DFT results

chromium nickel germanide (Cr$_{2}$NiGe) (space group P4/mmm, tetragonal); DFT (LDA); lowest Γ-point phonon frequency excluding acoustic modes (imaginary reported as negative): 133.5 cm^-1
Nb-Mo-Ru-Pt compound NbMoRuPt (space group F$\bar{4}$3m, cubic); PET-OMat-S (machine-learned potential); lowest Γ-point phonon frequency excluding acoustic modes (imaginary reported as negative): 101.9 cm^-1